Simulation summary

When the reaction O-Co(C5H5)* + H2O → O-Co(OH)* + CpH (co-reactant's ligand exchange; following O-H* + CoCp2 → O-Co(C5H5)* + CpH; the grafted Co is bonded to one O and two OH of the surface) on hydroxylated (0001) surface of α-Al2O3 with a bridging OH density of 15.3 nm⁻² (surface cell area 1.37 nm²) is calculated with r²SCAN+rVV10 (remark: the reference surface isn't in its lowest form; the reference surface relaxed to a lower form; the surface rearranged as it relaxed), the zero-point correction to the activation barrier (from the adsorbed state) is -0.11 eV, the zero-point correction to the transition-state energy (relative to the separated reactants) is -0.02 eV, the zero-point correction to the adsorption energy before reaction is 0.09 eV and the zero-point correction to the reaction energy (from the separated reactants to the separated products) is 0.02 eV. When the reaction O-SiH2(NHtBu)* + HCOOH → O-SiH2(O2CH)* + tBuNH2 (co-reactant's ligand exchange; following O-H* + SiH2(NHtBu)2 → O-SiH2(NHtBu)* + tBuNH2; the grafted Si is bonded to one O of the surface) on low-cristobalite SiO2(101) carrying 4.9 single (Q³) SiOH groups per 100 Å² (1.63 nm² surface cell) is calculated with r²SCAN+rVV10 (remark: the saddle covers only a later part of the step), the zero-point correction to the activation barrier (from the adsorbed state) is 0.03 eV and the zero-point correction to the transition-state energy (relative to the separated reactants) is 0.08 eV.